Computed values

nonpolar orthorhombic Pbcn Hf0.5Zr0.5O2 co-doped with 3.12% Al on the cation sublattice and 1.56% H on the anion sublattice, stress-free, one quasi-random Zr16Hf15AlO63H cell | HSE06 on r2SCAN+rVV10 geometries (remark: not checked against measurements) | highest filled level relative to the polar Pca21 phase's (aligned at the anions): -0.11 eV | lowest empty level relative to the polar Pca21 phase's (aligned at the anions): 0.15 eV
Y-Mo co-doped m-HfO2 (P21/c), 12.5 cat% Y and 6.25 cat% Mo, stress-free, one quasi-random Hf26Y4Mo2O64 cell | HSE06 on r2SCAN+rVV10 geometries (remark: not checked against measurements) | highest filled level relative to the polar Pca21 phase's (aligned at the anions): 0.07 eV | lowest empty level relative to the polar Pca21 phase's (aligned at the anions): -0.01 eV
tetragonal (P42/nmc) HfO2 with Ga on 9.38% of the cation sites and V on 9.38% of the cation sites, stress-free, one quasi-random Hf26Ga3V3O64 cell | HSE06 on r2SCAN+rVV10 geometries (remark: not checked against measurements; the tetragonal cell is distorted, and is tetragonal only on average) | highest filled level relative to the polar Pca21 phase's (aligned at the anions): -0.06 eV | lowest empty level relative to the polar Pca21 phase's (aligned at the anions): 0.43 eV
monoclinic (P21/c) HfO2 with La on 6.25% of the cation sites, compensating vacancies on 1.56% of the O sites and uncompensated vacancies on 3.12% of the O sites, stress-free, one quasi-random Hf30La2O61 cell | HSE06 on r2SCAN+rVV10 geometries (remark: not checked against measurements) | highest filled level relative to the polar Pca21 phase's (aligned at the anions): 0.10 eV | lowest empty level relative to the polar Pca21 phase's (aligned at the anions): 0.12 eV
non-polar Pbcn phase of Hf0.5Zr0.5O2 with 3.12% of the cations replaced by Ba and 3.12% by W, stress-free, one quasi-random Hf15Zr15BaWO64 cell | HSE06 on r2SCAN+rVV10 geometries (remark: not checked against measurements) | highest filled level relative to the polar Pca21 phase's (aligned at the anions): -0.39 eV | lowest empty level relative to the polar Pca21 phase's (aligned at the anions): 0.36 eV
tetragonal (P42/nmc) ZrO2 co-doped with 3.12 at.% Sr and 3.12 at.% W (cation basis), stress-free, one quasi-random Zr30SrWO64 cell | HSE06 on r2SCAN+rVV10 geometries (remark: not checked against measurements) | highest filled level relative to the polar Pca21 phase's (aligned at the anions): -0.16 eV | lowest empty level relative to the polar Pca21 phase's (aligned at the anions): 0.30 eV
Ge-Ti co-doped m-ZrO2 (P21/c), 3.12 cat% Ge and 3.12 cat% Ti, stress-free, one quasi-random Zr30GeTiO64 cell | HSE06 on r2SCAN+rVV10 geometries (remark: not checked against measurements) | highest filled level relative to the polar Pca21 phase's (aligned at the anions): 0.04 eV | lowest empty level relative to the polar Pca21 phase's (aligned at the anions): 0.05 eV
monoclinic (P21/c) Hf0.5Zr0.5O2 with Ge on 3.12% of the cation sites and Ti on 3.12% of the cation sites, stress-free, one quasi-random Hf15Zr15GeTiO64 cell | HSE06 on r2SCAN+rVV10 geometries (remark: not checked against measurements) | highest filled level relative to the polar Pca21 phase's (aligned at the anions): 0.06 eV | lowest empty level relative to the polar Pca21 phase's (aligned at the anions): 0.08 eV